compound  system  theory  remark  thermodynamic threshold (T = 0 K) [eV]
gas-phase dissociative electron attachment e⁻ + BHMe2 → BHMe + CH3⁻  -  ωB97M-V//ωB97X-D3(BJ)  not checked against measurements  4.47
gas-phase dissociative ionization e⁻ + MoCpF → MoF⁺ + Cp + 2 e⁻  -  CCSD(T)//ωB97X-D3(BJ)  not checked against measurements; some of this molecule's thresholds have a large triples correction  12.18
gas-phase dissociative electron attachment e⁻ + WO2(OiPr)2 → WO(OiPr)2⁻ + O  -  ωB97M-V//ωB97X-D3(BJ)  not checked against measurements  6.32
electron-impact ion-pair formation from gas-phase FeO(OH) yielding FeO⁺ and OH⁻  -  CCSD(T)//ωB97X-D3(BJ)  not checked against measurements; some of this molecule's thresholds have a large triples correction; a ground state's spin is unsure  10.80
gas-phase dissociative ionization e⁻ + SiF3(dmp) → SiF3 + dmp⁺ (rearranged) + 2 e⁻  dmp: 3-dimethylaminopropyl  ωB97M-V//ωB97X-D3(BJ)  not checked against measurements  9.43
the gas-phase dissociative electron attachment e⁻ + HNCO → CO + NH⁻  parent molecule: isocyanic acid  PBE0-D3(BJ)//ωB97X-D3(BJ)  not checked against measurements  3.82
gas-phase EI fragmentation HSO2 + e⁻ → [SO2]⁺ + H + 2e⁻  -  CCSD(T)//ωB97X-D3(BJ)  not checked against measurements  12.99
B(NH2) + Cl⁻ channel of DEA to gaseous BCl(NH2)  -  ωB97M-V//ωB97X-D3(BJ)  not checked against measurements  0.04
gas-phase dissociative attachment (e + Fe(CO)3(PH3) → PH3 + Fe(CO)3⁻)  -  B2GP-PLYP-D3(BJ)//ωB97X-D3(BJ)  not checked against measurements; a ground state's spin is unsure; spin-contaminated  -0.39
gas-phase dissociative electron attachment e⁻ + BH(NMe3) → B(NMe3) + H⁻  -  B2GP-PLYP-D3(BJ)//ωB97X-D3(BJ)  not checked against measurements; a ground state's spin is unsure  3.06
gas-phase dissociative ionization e⁻ + SiH3(Me-amd) → SiH3 + Me-amd⁺ (rearranged) + 2 e⁻  Me-amd: N,N'-dimethylacetamidinato  ωB97M-V//ωB97X-D3(BJ)  not checked against measurements  12.13
SiF2Br + F⁻ channel of DEA to gaseous SiF3Br  -  ωB97M-V//ωB97X-D3(BJ)  not checked against measurements  3.50
gas-phase dissociative electron attachment e⁻ + TiCl3(NHtBu) → TiCl3⁻ + NHtBu  -  PBE0-D3(BJ)//ωB97X-D3(BJ)  not checked against measurements  1.21
the gas-phase dissociative electron attachment e⁻ + CuCl(thf) → Cu(thf) + Cl⁻  thf: tetrahydrofuran  B2GP-PLYP-D3(BJ)//ωB97X-D3(BJ)  not checked against measurements  1.37
the gas-phase ion-pair formation e⁻ + GaF(OH) → Ga(OH)⁺ + F⁻ + e⁻  -  r²SCAN-D4//ωB97X-D3(BJ)  not checked against measurements  9.61
the gas-phase ion-pair formation e⁻ + ZnEt(NH2) → ZnEt⁺ + NH2⁻ + e⁻  -  r²SCAN-D4//ωB97X-D3(BJ)  not checked against measurements  9.94
the gas-phase dissociative ionization e⁻ + Ba(OH)2 → Ba(OH) + OH⁺ + 2 e⁻  -  CCSD(T)//ωB97X-D3(BJ)  not checked against measurements  17.43
electron-impact ion-pair formation from gas-phase BCl(OH) yielding BCl⁺ and OH⁻  -  B2GP-PLYP-D3(BJ)//ωB97X-D3(BJ)  not checked against measurements  12.70
gas-phase dissociative electron attachment e⁻ + MeCpH → MeCp + H⁻  parent molecule: 1-methylcyclopentadiene  B2GP-PLYP-D3(BJ)//ωB97X-D3(BJ)  not checked against measurements  2.84
electron-impact ion-pair formation from gas-phase TeOBr giving TeBr⁺ and O⁻  -  B2GP-PLYP-D3(BJ)//ωB97X-D3(BJ)  not checked against measurements  10.72
gas-phase dissociative ionization e⁻ + Bi(NMe2) → Bi⁺ + NMe2 + 2 e⁻  -  PBE0-D3(BJ)//ωB97X-D3(BJ)  not checked against measurements; a ground state's spin is unsure; an atom's spin-orbit lowering may be too small  8.90
SiClBr + F⁻ channel of DEA to gaseous SiFClBr  -  CCSD(T)//ωB97X-D3(BJ)  not checked against measurements  1.29
IrHCl2⁻ + H dissociation channel of electron attachment to an isolated IrH2Cl2 molecule  -  ωB97M-V//ωB97X-D3(BJ)  not checked against measurements  -0.30
YCl2 + F⁻ channel of DEA to gaseous YFCl2  -  PBE0-D3(BJ)//ωB97X-D3(BJ)  not checked against measurements  3.41